{"formula": "hydroxylated α-cristobalite SiO2(101) (4.9 OH/nm², single silanols)", "case": "etch step (*O)3Si(CH3) + HF(g) → (*O)2SiF(CH3) + *OH (HF breaking the Si-O back bond), lateral cell size: 1.63 nm²", "xc": "HSE06-D3(BJ)//r²SCAN+rVV10", "remark": "not checked against measurements", "binding energy of the reactant to the surface (negative if bound) [eV]": -0.59, "energy change on forming the product from the separated reactants [eV]": 0.57, "relative energy of the product at the best site found (separated reactants as zero) [eV]": -0.32}
{"formula": "CH3N(CH2)CH2O/Cu(111)", "xc": "rev-vdW-DF2", "d(C_ads–Cu_surf), shortest [Å]": 2.13, "d(O_ads–Cu_surf), shortest [Å]": 2.02, "maximum C–N bond distance in the adsorbate [Å]": 1.45, "d_C–O of the adsorbed species [Å]": 1.44}
{"formula": "clean (100) surface of TiN", "case": "reaction toluidine → C7H8N* + H* (by N-H scission, with the H going to the surface's N; toluidine = p-toluidine), 1.16 nm² periodic slab model", "xc": "r²SCAN+rVV10", "remark": "not checked against measurements", "reaction energy from the separated reactants to the adsorbed products [eV]": -0.82}
{"formula": "gaseous Se2", "case": "name: diselenium", "xc": "r²SCAN-D4//ωB97X-D3(BJ)", "remark": "the singlet is spin-contaminated, so the true gap is probably about twice this", "singlet–triplet electronic energy gap (ES − ET) [eV]": 0.24}
{"formula": "OsNbTe4", "sg": "Pmn21, orthorhombic", "case": "relaxed using the r2SCAN functional, a the shortest axis and c the longest", "xc": "LAK + Boltzmann transport with a constant mean free path", "remark": "the same calculation in r2SCAN missed its lab check; without dispersion, so weakly bound layers or chains may lie too far apart; so anisotropic that a polycrystal's value can lie far from the mean", "ordinary Hall effect (OHE) coefficient in a weak a-axis magnetic field at 295 K (negative for electrons) [×10⁻¹⁰ m³/C]": 36.1, "ordinary RH at 295 K (H ∥ b, low-field limit, negative if electron-like) [×10⁻¹⁰ m³/C]": 14.2, "ordinary part of the weak-field Hall coefficient at 295 K for H//c (RH < 0 if electron-like) [×10⁻¹⁰ m³/C]": 16.2, "ordinary RH at 295 K (low-field limit, directional average, negative if electron-like) [×10⁻¹⁰ m³/C]": 22.2}
{"formula": "a-In-Zn-O (cation ratio In:Zn = 1:1)", "case": "Zn atom (bonded to 4 O; 2.87 Å from the defect) at an O vacancy (charge +2; the missing O was bonded to 2 In and 1 Zn; nearest metals In at 2.1 Å, Zn at 2.2 Å, In at 2.3 Å, Zn at 2.9 Å and In at 2.9 Å)", "xc": "LAK on r²SCAN geometries", "remark": "such values missed their lab check; a learned potential made the glass", "C_Q (e²qQ/h) of ⁶⁷Zn [MHz]": 17.6}
{"formula": "fluorinated anatase TiO2(001), with 4.7 terminal F per nm²", "xc": "PBEsol ΔSCF on r²SCAN+rVV10 geometries", "remark": "its lab check passed, but had no case like this; the real surface's full reconstruction is left out; its calibration, in a metal, may not carry over", "interior Ti 2p3/2 BE (depth ≈ 5 Å, vs. E_vac, one-point calibration to experiment) [eV]": 463.87}
{"formula": "a-In–Ga–Zn–O with cation ratio In:Ga:Zn = 1:2:1", "case": "In atom (bonded to 6 O; to 5 O without the defect; 2.62 Å from the defect) at interstitial H (charge +1; as a hydroxyl; nearest metals Ga at 2.5 Å, Ga at 2.5 Å, In at 2.6 Å, Ga at 2.9 Å and Ga at 3.3 Å)", "xc": "HSE06 on r²SCAN geometries", "remark": "such values missed their lab check, which had only other elements; a learned potential made the glass", "¹¹⁵In NQCC (C_Q) [MHz]": -183}
{"formula": "zincblende aluminium phosphide", "sg": "F-43m, cubic", "case": "Co_Al", "xc": "r²SCAN with HSE06 band edges", "remark": "such peaks were too low in GaN; this method missed its lab check on levels", "PL peak position for radiative electron capture by the 0 charge state [eV]": 1.18}
{"formula": "solid Al2(NEt2)2(tBu)2Cl2", "case": "hypothetical P-1 molecular crystal with the packing of its Ga counterpart, primitive cell with Z = 1", "xc": "r²SCAN-D4//rev-vdW-DF2", "remark": "the same calculation in rev-vdW-DF2 missed its lab check on differences between like compounds; melting and decomposition are ignored; this method overstates metal-organics' vapor pressures, on average over tenfold", "common logarithm of the equilibrium vapor pressure in Pa at 25 °C": -3.4, "common logarithm of the equilibrium vapor pressure in Pa at 150 °C": 2.7, "common logarithm of the equilibrium vapor pressure in Pa at 200 °C": 4.2, "common logarithm of the equilibrium vapor pressure in Pa at 250 °C": 5.4, "equilibrium sublimation temperature at p = 1 Torr [K]": 407}
{"formula": "amorphous phase of AlN", "case": "reaction Al-N + H2 → Al-H + H-N of one molecule with one Al-N bond, lowest identified by screening such bonds", "xc": "r²SCAN+rVV10", "remark": "this method missed its lab check on reaction energies; a learned potential made the glass; the search is unsure in glasses with a metal; the attacked bond doesn't fully break", "energy change on reaction, starting from the free gas and the gas-free glass (negative when favoured) [eV]": -0.97}
{"formula": "one hydrogen atom on suspended monolayer 1H-WS2 with a single top-side sulfur vacancy", "case": "at the top of the permeation barrier", "xc": "r²SCAN+rVV10", "largest harmonic wavenumber from the guest-only partial Hessian (sheet frozen) [1/cm]": 1609, "ω_harm of the guest (2nd highest mode, fixed sheet) [1/cm]": 1113, "harmonic wavenumber of the guest with the sheet held still (3rd highest mode, negative if imaginary) [cm-1]": -652}
{"formula": "loss of one H atom from adsorbed CH3NCH2 to the Mo(111) surface, leaving CH3NCH* and H*", "xc": "RPBE//rev-vdW-DF2", "Ea from the adsorbed reactant [eV]": 0.49, "TS energy vs. gas-phase reactant [eV]": -0.82}
{"formula": "decomposition of surface-bound RuO2 to surface-bound RuO and O on Ru(0001) with 3.9 coadsorbed C atoms per nm²", "case": "periodic surface cell of 1.02 square nanometres", "xc": "harmonic transition-state theory on optB88-vdW//rev-vdW-DF2", "remark": "the same calculation in rev-vdW-DF2 missed its lab check on clean surfaces' barriers; the layer rearranges into a higher form than its reference, and a lower one may exist; the search may have missed a lower arrangement of the layer", "log₁₀(k_−1/s⁻¹), reverse step, per site with θ = 1 for each reacting adsorbate, T = 300 °C": 9.3}
{"formula": "Si (silicon)", "sg": "P63/mmc, hexagonal", "case": "In substituting for Si at the I3-type (T2) stacking fault on the (0001) plane, -1 charge state, referenced to the corresponding site in the bulk", "xc": "PBEsol on rescaled r²SCAN geometries (VASP)", "remark": "not checked against measurements", "E_seg (hexagonal stacking, 1.2 Å from the fault midplane) [eV]": 0.022, "E_site at d = 2.0 Å from the fault center (cubic layer) [eV]": 0.060}
{"formula": "SiBrI2_ads → SiI2_ads + Br_ads on silicon-terminated TiSi2(111) with the C54 structure", "xc": "harmonic transition-state theory on r²SCAN+rVV10//rev-vdW-DF2", "remark": "the same calculation in rev-vdW-DF2 missed its lab check on barriers", "log₁₀ of the forward rate constant kf (s⁻¹) at 200 °C": 10.7, "log₁₀ of the forward rate constant kf (s⁻¹) at 300 °C": 11.0, "log₁₀ of the forward rate constant kf (s⁻¹) at 400 °C": 11.3, "log₁₀(k_−1/s⁻¹), reverse step, per site with θ = 1 for each reacting adsorbate, T = 300 °C": 10.1}
{"formula": "β-Si3N4(0001) surface with 6.0 OH groups and 6.0 NH groups per nm²", "case": "etch step (*N)2(*NH)SiF + HF(g) → (*N)2SiF2···*NH2 (HF adding across the Si-N back bond (to *NH), with a neighbouring group of the surface as the proton's relay), lateral cell size: 1.50 nm²", "xc": "r²SCAN+rVV10", "remark": "not checked against measurements; the surface is metastable, as it has a lower form", "binding energy of the reactant to the surface (negative if bound) [eV]": -0.57, "energy change on forming the product from the separated reactants [eV]": 0.19}
{"formula": "ligand exchange [Hf(OH)6]²⁻ + C2H2O4 → [Hf(C2O4)(OH)4]²⁻ + 2 H2O in water", "case": "ligand, in any protonation state: oxalate", "xc": "r²SCAN-D4/SMD//B3LYP-D4 with no outer waters", "remark": "not checked against measurements, and ωB97M-V/SMD's mean absolute error on binding constants is 8.1 log units", "log_10 K (25 °C)": 26.6}
{"formula": "3C-silicon carbide", "sg": "F-43m, cubic", "case": "Va_C–Va_C complex, 3C polytype, charge +1, spin 1/2, about Cs symmetry, nucleus: C with 4 Si at 1.87 to 1.90 Å, 1.87 Å from the atom with the most spin, mean of 2 alike, the higher in isotropic coupling's size of 2 such", "xc": "PBEsol on HSE06 geometries", "A_iso(¹³C) [MHz]": 18.2, "dipolar part of the ¹³C hyperfine interaction, (A∥ − A_iso)/2 [MHz]": 4.77, "atomic spin population (Voronoi partitioning) [electrons]": 0.049}
{"formula": "180° polarization domain wall on (10-10) in wurtzite-structure LiI", "case": "IDB*-type zigzag inversion domain boundary", "xc": "r²SCAN+rVV10", "remark": "this method missed its lab check", "expansion normal to the domain wall [pm]": 6}
{"formula": "amorphous Al2O3 with 7.2 OH sites per square nanometer on which Ru(dmbd)(CO)3 has released CO to leave adsorbed Ru(dmbd)(CO)2", "case": "reaction Ru(dmbd)(CO)2* + H2 → Ru(dmbd)(CO)2(H2) (which leaves the surface), 1.11 nm² periodic slab model", "xc": "r²SCAN+rVV10", "remark": "not checked against measurements; one patch of a glass that a learned potential made; the slab has a lower form", "activation energy from the adsorbed state [eV]": 0.75, "ETS − E(separated reactants) [eV]": 0.65, "reaction energy from the separated reactants to the adsorbed products [eV]": 0.16, "energy of the separated products relative to the separated reactants [eV]": 0.96, "energy required to desorb the gaseous product [eV]": 0.80}
{"formula": "monoclinic hafnia", "sg": "P21/c, monoclinic", "case": "Nb_Hf–Va_O complex, at the O site with 4 Hf neighbors (average distance 2.20 Å), spin moment 0 μB in the +1 charge state and 1 μB in the 0 charge state", "xc": "DD-r²SCAN + one-dimensional multiphonon theory with HSE06 coupling", "remark": "other routes probably dominate; such values missed their lab check badly, and real capture can be far faster", "direct non-radiative multiphonon capture cross-section for electrons at 300 K, defect initially in charge state +1 [cm²]": 5.1e-19}
{"formula": "supported Ru_2 cluster on 1L SnS2 (1T polytype)", "case": "adsorbed without reacting with the surface", "xc": "r²SCAN+rVV10", "remark": "this method missed its lab check; a much lower form may have been missed; rests on an intact structure that is metastable against reacting with the surface; its magnetic state differs between methods", "energy of the heaped or upright form less the flat-lying form [eV]": -0.62}
{"formula": "amorphous InGaZnO4 of low density (5.53 g/cm³)", "case": "O atom (bonded to 2 Ga and 1 Zn at 1.86 to 1.90 Å), defect-free, quenched sample 6", "xc": "r²SCAN with semicore states", "remark": "such values missed their lab check; a learned potential made the glass", "oxygen-17 quadrupolar coupling C_Q [MHz]": 4.77}
{"formula": "reaction H2* → 2 H* on Si-terminated CoSi2(111) precovered with 2.0 Co(Cp) per nm²", "case": "periodic surface cell of 1.49 square nanometres", "xc": "r²SCAN+rVV10//rev-vdW-DF2", "remark": "the same calculation in rev-vdW-DF2 missed its lab check on clean surfaces' barriers", "Ea from the adsorbed reactant [eV]": 0.93, "reverse activation barrier from the separately adsorbed products [eV]": 1.67, "TS energy vs. gas-phase reactant [eV]": 0.85}
{"formula": "dangling bond on a Ga atom back-bonded to two As and one O, near the interface between Al2O3 and GaAs(001) terminated by Ga", "case": "0.8 Å into the GaAs from interface 1, the upper cation-terminated (001) face of GaAs against Al2O3, total charge 0, reaction: Ga• + HF → Ga-F + H", "xc": "HISS + transition-state theory with a kT/h prefactor", "remark": "one path at one site in one model; the released atom ends up bonded, not free; an end point may not be fully relaxed; not checked against measurements", "log10 of the reverse-reaction rate per second with zero-point vibrational energy correction, 125 °C": -0.8, "log10 of the reverse-reaction rate per second with zero-point vibrational energy correction, 400 °C": 5.0}
{"formula": "gas-phase dissociation InMe2(NMe3) → InMe(NMe3) + CH3", "xc": "r²SCAN-D4//ωB97X-D3(BJ)", "remark": "not checked against measurements", "bond strength (BDE, 0 K) [eV]": 1.24}
{"formula": "CH3NHCH2CH2N(CH3)CH3 on the mixed nickel/silicon-terminated NiSi (111) surface", "xc": "r²SCAN+rVV10//rev-vdW-DF2", "remark": "the same calculation in rev-vdW-DF2 missed its lab check", "adsorption energy E_ads (negative = bound) [eV]": -2.14, "formation energy relative to CH4(g), NH3(g) and H2(g) [eV]": 3.47}
{"formula": "the reaction C2* → 2 C* on Si-terminated HfSi(210) (axes b < c < a)", "xc": "harmonic transition-state theory on optB88-vdW//rev-vdW-DF2", "remark": "the same calculation in rev-vdW-DF2 missed its lab check on barriers; the saddle has no imaginary mode on a rigid slab; the surface itself rearranges", "log₁₀ of the forward rate constant kf (s⁻¹) at 200 °C": -2.4, "log₁₀ of the forward rate constant kf (s⁻¹) at 300 °C": 0.4, "log₁₀ of the forward rate constant kf (s⁻¹) at 400 °C": 2.3}
{"formula": "gaseous IrH(SiH3)(acac)(cod)", "case": "acac: acetylacetonate, cod: 1,5-cyclooctadiene", "xc": "ωB97X-D3(BJ)", "total dipole moment [D]": 3.90}
{"formula": "Ga2O3 (amorphous)", "case": "Ga atom (bonded to 4 O; 3.80 Å from the defect) at an O vacancy holding two H (charge +2; as one H on metal and a hydroxyl; the missing O was bonded to 3 Ga; nearest metals Ga at 1.8 Å, Ga at 1.9 Å, Ga at 2.2 Å, Ga at 2.8 Å and Ga at 2.9 Å)", "xc": "r²SCAN", "remark": "not checked against measurements; a learned potential made the glass; without the cell's charged background, about 0.2 eV higher per unit of positive charge; with the core hole its sign may differ", "initial-state ΔBE(Ga 1s) vs. the Ga mean in the defect-free film [eV]": 0.11, "defect-induced initial-state shift in the Ga 1s binding energy of the same atom [eV]": 0.01}
{"formula": "thermal-mode ALD of NiAl, step 1 NiCl2, step 2 AlCl3, step 3 H2, on the NiAl(110) growth surface with both Al and Ni in the terminating layer", "case": "doses: 10 Pa for 2 s then 100 Pa for 10 s then 100 Pa for 10 s, with 5 s purges", "xc": "a mean-field microkinetic model on rev-vdW-DF2 (worse than guessing on published processes)", "remark": "this model missed its lab check; growth from the precursor alone may be false; self-limited growth, off the film's composition; growth may be false, as a reactant would probably just condense", "net growth per cycle of aluminum at a deposition temperature of 200 °C [atoms/nm²]": 0.00, "net growth per cycle of nickel at a deposition temperature of 200 °C [atoms/nm²]": 0.80}